Computed values

HISS gives ScIr2NiB (P4/mmm) a density of states within about 0.4 eV of the Fermi level of 0.150 states/eV per atom.
PBEsol gives a neutral palladium vacancy defect (VPd) (11-fold site) in CaPd6As4 (P-6m2) (calculated in a cell of 33 atoms) a density of states within about 0.4 eV of the Fermi level of 0.521 states/eV per atom.
r2SCAN+D4 gives a neutral O interstitial in Ca2Zn2In (P4/mbm) (30-atom cell) a density of states within about 0.4 eV of the Fermi level of 0.495 states/eV per atom.
r2SCAN+D3(BJ)-ATM predicts that a titanium-on-vanadium substitution (Ti_V) (site 4 of 4) in Ba8V7O22 (R-3m) (1 in every 7 substituted) (remark: doubtful: the average over energy may be far from the value at the Fermi level itself, and can even change the other way) has a density of states within about 0.4 eV of the Fermi level of 0.145 states/eV per atom.
HSE06 predicts that Ta3As (P1) has a density of states within about 0.4 eV of the Fermi level of 0.422 states/eV per atom.
LDA (VWN) gives Ti6Ni7Al16 (Fm-3m) a density of states within about 0.4 eV of the Fermi level of 0.441 states/eV per atom.
HSE06 predicts that CrTi2MoN4 (P3m1) has a density of states within about 0.4 eV of the Fermi level of 0.426 states/eV per atom.
HISS gives Sc6InGa5 (Immm) a density of states within about 0.4 eV of the Fermi level of 0.411 states/eV per atom.
LDA predicts that a neutral Ba vacancy (site 2 of 2) in Ba3Hf2MoO9 (P-3m1) (30-atom cell) has a density of states within about 0.4 eV of the Fermi level of 0.277 states/eV per atom, a spin polarisation near the Fermi level of 13.98 %, a net spin moment of the cell of 0.964 μB and a largest spin moment on one atom of 0.858 μB.
r2SCAN predicts that a cobalt-on-manganese substitution (CoMn) in MnIr4Ga3 (I4/mmm) (1 in every 4 substituted) has a density of states within about 0.4 eV of the Fermi level of 0.231 states/eV per atom, a spin polarisation near the Fermi level of 34.98 %, a net spin moment of the cell of 16.24 μB and a largest spin moment on one atom of 3.950 μB.
HSE06 predicts that PdPt4Ag3 (Amm2) has a density of states within about 0.4 eV of the Fermi level of 0.543 states/eV per atom.
r2SCAN gives an aluminum-on-silicon substitution (AlSi) in MnCo2Si (P4/mmm) (1 in every 8 substituted) a density of states within about 0.4 eV of the Fermi level of 0.330 states/eV per atom, a spin polarisation near the Fermi level of 84.12 %, a net spin moment of the cell of 39 μB and a largest spin moment on one atom of 3.160 μB.
optB88-vdW gives MnCoAl12 (Amm2) a density of states within about 0.4 eV of the Fermi level of 0.344 states/eV per atom.
PBEsol predicts that a neutral indium-on-gold antisite defect (InAu) (site 2 of 6) in Au12AgIn3 (Amm2) (calculated in a cell of 32 atoms) has a density of states within about 0.4 eV of the Fermi level of 0.302 states/eV per atom.
r2SCAN-L gives a molybdenum-on-bismuth substitution (MoBi) (site 2 of 3) in Sc3Bi2Se (C2/m) (1 in every 12 substituted) a density of states within about 0.4 eV of the Fermi level of 0.357 states/eV per atom.
WC predicts that Ag2CuZn3 (Cmmm) has a density of states within about 0.4 eV of the Fermi level of 0.238 states/eV per atom.